Simulation summary

crystal & symmetry & method & remark & result \\
\hline
trigonal CaI2 (0001) deposited on trigonal Pd3P2S8 (0001) & - & r2SCAN+rVV10 & - & work of separation 0.0730 J/m²; shortest distance across 3.53 Å; interface dipole 0.00787 eV \\
GaCaGeN3 & Cc & a fit to the RPA's screening (on r2SCAN's bands) & - & inverse range of the screening 1.38 Å⁻¹ \\
MgCu2-type NdPt2 (110) deposited on tetragonal ZnF2 (100) & - & r2SCAN+rVV10 & - & shortest distance across 2.34 Å; interface dipole -1.21 eV \\
cubic NaCl (100) deposited on cubic CdSe (100) & - & r2SCAN+rVV10 & - & work of separation 0.267 J/m²; shortest distance across 2.82 Å; interface dipole -0.492 eV \\
Ga2ZnGeP4 & I-42m & G0W0@r2SCAN (with r2SCAN's spin-orbit coupling added) & - & calculated least direct gap by G0W0 with spin-orbit coupling 2.24 eV; calculated excess of the least direct gap over the band gap by G0W0 with spin-orbit coupling 0.09 eV \\
tetragonal MgF2 (110) deposited on monoclinic Sc2Si2O7 (010) & - & r2SCAN+rVV10 & - & work of separation 0.964 J/m²; shortest distance across 2.01 Å; interface dipole 1.28 eV \\
BeAl2O4 (100) covered by Ir (001) & - & r2SCAN+rVV10 & - & spacing 1.82 Å \\
Mo2C/BeTe (110) interface & - & r²SCAN & - & interface energy 2.19 J/m² \\
monoclinic ZnSiO3 (100) with an orthorhombic AlGaN2 (010) [wurtzite (10-10)] overlayer & - & r2SCAN+rVV10 with HSE06 band edges & - & valence offset (film less substrate) 1.31 eV; conduction offset (film less substrate) 0.147 eV \\
orthorhombic MgSiN2 (010) deposited on anosovite-type Ta3N5 (110) & - & r2SCAN+rVV10 & - & work of separation 2.00 J/m²; shortest distance across 1.73 Å; interface dipole -0.183 eV \\
body-centered cubic W (110) deposited on monoclinic Pd5B2 (100), coincidence cell 2 & - & r2SCAN+rVV10 & - & work of separation 4.26 J/m²; shortest distance across 2.56 Å; contact potential 0.134 eV \\
CdSe/Zn0.3125Mg0.6875Te on ZnTe(001) & - & HSE06 + spin-orbit coupling & - & electron barrier from the first layer into the second 1.62 eV; hole barrier from the first layer into the second -0.384 eV; calculated first layer's gap 1.38 eV; calculated second layer's gap 2.62 eV \\
Fm-3m Al(111) on I41/a CaWO4(101) & - & r2SCAN+rVV10 with HSE06 band edges & this method failed a lab check: a barrier's change between two metals on one substrate & electron barrier 0.978 eV; hole barrier 4.60 eV \\
full-Heusler Co2MnSn (100) contact on cubic CaS (100) & - & r2SCAN+rVV10 with HSE06 band edges & this method failed a lab check: a barrier's change between two metals on one substrate & electron barrier 0.627 eV; hole barrier 2.77 eV \\
cubic Ir (111) deposited on cubic CaO (100) & - & r2SCAN+rVV10 & this method failed a lab check: work of separation & work of separation 1.10 J/m² \\
body-centered cubic Mo (100) contact on t-HfO2 (001) & - & r2SCAN+rVV10 with HSE06 band edges & this method failed a lab check: a barrier's change between two metals on one substrate & electron barrier 1.77 eV; hole barrier 4.53 eV \\
monoclinic MoTe2 (001) deposited on monoclinic HgCdO2 (100) & - & r2SCAN+rVV10 & this method failed a lab check: work of separation & work of separation 0.497 J/m² \\
In0.375Ga0.625As/In0.25Ga0.75As on In0.25Al0.75As(001) & - & HSE06 + spin-orbit coupling & - & electron barrier from the first layer into the second 0.0687 eV; hole barrier from the first layer into the second 0.0276 eV; calculated first layer's gap 0.764 eV; calculated second layer's gap 0.860 eV \\
Fm-3m SrCl2(110) on Fm-3m CaO(100) & - & r2SCAN+rVV10 & - & work of separation 0.598 J/m²; shortest distance across 2.58 Å; interface dipole 0.628 eV \\
trigonal GaPO4 (0001) with a monoclinic Nb2O5 (100) overlayer, coincidence cell 2 & - & r2SCAN+rVV10 with HSE06 band edges & - & valence offset (film less substrate) 0.733 eV; conduction offset (film less substrate) -1.87 eV \\
cubic LuMg (100) deposited on cubic MgS (100) & - & r2SCAN+rVV10 & - & shortest distance across 2.61 Å; interface dipole 0.145 eV \\
Fm-3m Co2MnSi(111) on Fm-3m HgF2(111) & - & r2SCAN+rVV10 & this method failed a lab check: work of separation & work of separation 2.37 J/m² \\
cubic ErNiSb (110) deposited on tetragonal ZnSiAs2 (110) & - & r2SCAN+rVV10 & - & work of separation 1.49 J/m²; shortest distance across 2.20 Å; interface dipole -1.09 eV \\
cubic Ge (100) with a tetragonal SrHCl (001) overlayer & - & r2SCAN+rVV10 with HSE06 band edges & - & valence offset (film less substrate) -1.79 eV; conduction offset (film less substrate) 2.58 eV \\